Calculated properties

When TcAuF6 [R-3] is calculated with PET-MAD-S 1.6 (machine-learned potential), the formation energy per atom is -1.73 eV per atom.
We ran vdW-DF-C09 on LuZrSbO6 [P312] and found that its formation energy per atom is -2.75 eV per atom.
When ZrIn2Ga [I4/mmm] is calculated with DFT-r2SCAN, the formation energy per atom is -0.41 eV per atom.
When rhombohedral hafnium zirconium niobium selenide (HfZrNbSe6) [#146] is calculated with rev-vdW-DF2, the formation energy per atom is -1.15 eV per atom.
When tetragonal lanthanum nickel zinc antimonide (La2Ni3ZnSb4) [#115] is calculated with WC (remark: doubtful: it includes the strain energy of another functional's geometry), the formation energy per atom is -0.56 eV per atom.
When cubic TaAg3 intermetallic [#225] is calculated with DFT-HSE06, the formation energy per atom is 0.52 eV per atom.
We ran PET-OMAD-S (machine-learned potential) on monoclinic In2B4AsPSb4 [#8] and found that its formation energy per atom is 0.25 eV per atom.
We ran DFT-r2SCAN on TiCrP8 [C2] (remark: doubtful) and found that its formation energy per atom is -0.39 eV per atom.